Computed values

| compound | case | method | remark | result |
|---|---|---|---|---|
| OH-terminated amorphous SiO$_2$ (4.1 OH nm⁻²) | reaction O-[C3H9Si]* + Ru(EtCp)2 → O-Ru(EtCp)* + [C3H9Si]EtCp (Ru(EtCp)2 = bis(ethylcyclopentadienyl)ruthenium) at a full inhibitor layer of (diethylamino)trimethylsilane (bound by SiMe3(NEt2) + H* → SiC3H9* + C4H11N; 2.8 per nm²), lateral cell area 1.45 nm², under 10 Pa of gas | transition-state theory on HSE06-D3(BJ)//r²SCAN+rVV10 | not checked against measurements; a structure isn't fully relaxed; from a constrained structure, not a true saddle; one patch of a glass that a learned potential made; the slab has a lower form; with estimated vibrations | Arrhenius activation energy of the reaction from the adsorbed state at 250 °C 2.96 eV; log10 k$_{fwd}$ (k$_{fwd}$ in s⁻¹, adsorbed reactant) at 250 °C -17.5; log10 of the reaction probability at 250 °C -30.6 |
| amorphous-phase InGaZnO$_4$ | In atom (bonded to 5 O; 2.75 Å from the defect) at interstitial H (charge -1; as H on metal; nearest metals In at 1.8 Å, Zn at 2.0 Å, In at 2.2 Å, In at 2.7 Å and Zn at 2.8 Å) | r2SCAN | not checked against measurements; a learned potential made the glass; usually not the lowest form at this charge; without the cell's charged background, about 0.2 eV higher per unit of positive charge; with the core hole its sign may differ | initial-state ΔBE(In 1s) vs. the In mean in the defect-free film -0.15 eV; defect-induced initial-state shift in the In 1s binding energy of the same atom 0.05 eV |